{"compound": "theta-alumina", "system": "(100) facet, 11.6 Å thick film", "method": "DFT-LDA", "E_vac − E_VBM [eV]": 7.16}
{"compound": "hexagonal gallium telluride", "space_group": "No. 194", "system": "freestanding sheet, 2-layer", "method": "DFT-LDA", "cleavage energy E_cl [J m-2]": 0.15}
{"compound": "NbWTe4", "space_group": "P-6m2", "system": "Sb substituting for Nb, 1 in 4", "method": "rev-vdW-DF2", "density of states within about 0.4 eV of the Fermi energy [states/eV per atom]": 0.325}
{"compound": "trigonal tellurium", "system": "(101̄1) facet, 8.4 Å thick film", "method": "MACE-MPA-0+D3(BJ) (machine-learned potential)", "remark": "doubtful", "E_surf [J m-2]": 0.44}
{"compound": "ordered Sb₂Te₂.₅Se₀.₅", "space_group": "No. 8", "system": "(010) facet, 4.2 Å thick film", "method": "DFT (r2SCAN)", "E_vac − E_VBM [eV]": 5.02}
{"compound": "indium gallium nitride InGa₅N₆", "space_group": "No. 8", "method": "DFT (PBEsol)", "a [angstrom]": 11.96, "cell length b [angstrom]": 3.233, "c-axis length [angstrom]": 7.720}
{"compound": "NbTiGe₂Si₂", "space_group": "No. 5", "method": "PET-OMAD-S (machine-learned potential)", "Voigt–Reuss–Hill shear modulus [GPa]": 104.6, "E_VRH [GPa]": 251.6, "isotropic Poisson ratio (VRH)": 0.203}
{"compound": "molybdenum disulfide (MoS₂)", "system": "freestanding sheet", "method": "DFT (PBEsol)", "a [angstrom]": 3.141, "thickness t measured between outermost atomic centres [angstrom]": 3.118}